Calculated properties

According to rev-vdW-DF2, the band of the O-H stretch of OH bonded to Hf (the 3rd highest in wavenumber of 3 such; one mode per cell) at the reacting site before the step Hf-O-H* + InMe3 → Hf-O-InMe2* + CH4 (earlier: HfCl4 binds at O-H and loses Cl as HCl, then H2O replaces the grafted group's Cl with OH, releasing HCl (three times)) on (101) surface of α-cristobalite SiO2 with 4.9 Q³ silanols/nm² (lateral cell size 1.6 nm²) has an average interatomic distance in the bonds that stretch of 0.973 Å.